Calculated properties

We ran DFT (r2SCAN) on the recoil ejection of SiF from the surface of F/SiO$_{2}$(101) (α-cristobalite, F coverage 4.9 nm⁻²) (kick 25° from the outward normal at a random open azimuth to the group SiF as a whole, which has 3 Si-O bonds to the surface and whose Si lies 1.45 Å below the highest atom, 1.63 nm² cell at 0 K) and found that its mean silicon-oxygen bond length to the surface before the kick is 1.61 angstrom, its initial Si-F bond length within the group is 1.57 angstrom, its net Bader charge on the group before the kick is 2.41 e, its q(Si) of the kicked atom (Bader partitioning, before recoil) is 3.24 e and its mean Bader charge on the bonded O neighbors before the kick is -1.62 e. We ran DFT (r2SCAN) on the recoil ejection of SiH from the surface of Si$_{0.5}$Ge$_{0.5}$ (100) (2×1) dimer-reconstructed surface, one H per dimer atom, with 6.5 extra O/nm² (center-of-mass impulse on SiH along the outward normal, with its Si atom 1.21 Å below the highest atom and 3 Si-O bonds to the substrate, cell area 1.22 nm², T = 0 K) and found that its mean silicon-oxygen bond length to the surface before the kick is 1.63 angstrom, its initial Si-H bond length within the group is 1.47 angstrom, its net Bader charge on the group before the kick is 2.43 e and its mean Bader charge on the bonded O neighbors before the kick is -1.57 e.